DFT results

r²SCAN+rVV10 predicts that the reaction Al-O-H* + SiMe3(NMe2) → Al-O-SiMe3* + HNMe2 (next cycle's ligand exchange; following O-H* + AlMe3 → O-AlMe2* + CH4 and then O-AlMe2* + H2O → O-AlMe(OH)* + CH4 and then O-AlMe(OH)* + H2O → O-Al(OH)2* + CH4; the grafted Al is bonded to one O and one OH of the surface) on α-cristobalite SiO2(101) with 4.9 single silanols per nm² (1.63 nm² cell) (remark: the saddle covers only a later part of the step; the starting surface has a lower form) has a zero-point correction to the activation barrier (from the adsorbed state) of 0.04 eV and a zero-point correction to the transition-state energy (relative to the separated reactants) of 0.03 eV.
r²SCAN+rVV10 gives the reaction Si-H* + SiH2(NHtBu)2 → Si-SiH2(NHtBu)* + tBuNH2 (ligand exchange on a hydrogen-ended surface) on Si(100)-(2×1), with one H on each dimer atom (1.18 nm² cell) (remark: crowded by its periodic images; the saddle may be that of another motion) a zero-point correction to the activation barrier (from the adsorbed state) of 0.11 eV and a zero-point correction to the transition-state energy (relative to the separated reactants) of 0.11 eV.
r²SCAN+rVV10 gives the etch step (*N)2(*NH)SiF + HF(g) + HF(g) → (*N)(*NH)SiF2 + *NH + HF(g) (HF breaking the Si-N back bond (to *N), with a second HF as the proton's relay) on β-Si3N4(0001) with 6.0 F and 6.0 NH per nm² (1.50 nm² cell) (remark: the saddle may be that of another motion) a zero-point correction to the activation barrier (from the adsorbed state) of 0.04 eV and a zero-point correction to the transition-state energy (relative to the separated reactants) of 0.19 eV.
r²SCAN+rVV10 gives the reaction BCl3 → BCl2* + Cl* (dissociative adsorption) on bare Al2O3(0001) (α phase) (lateral cell area of 1.37 nm²) a zero-point correction to the activation barrier (from the adsorbed state) of -0.01 eV, a zero-point correction to the transition-state energy (relative to the separated reactants) of 0.00 eV and a zero-point correction to the adsorption energy before reaction of 0.02 eV.
r²SCAN+rVV10 gives the reaction H2S(g) → SH* + H* (dissociative adsorption) at the two atoms of one dimer (bare Ge and bare Ge) on bare Ge(001)-2×1 surface (lateral cell area of 2.56 nm²) a zero-point correction to the activation barrier (from the adsorbed state) of -0.10 eV, a zero-point correction to the transition-state energy (relative to the separated reactants) of -0.02 eV, a zero-point correction to the adsorption energy before reaction of 0.08 eV and a zero-point correction to the reaction energy (from the separated reactants to the product) of 0.05 eV.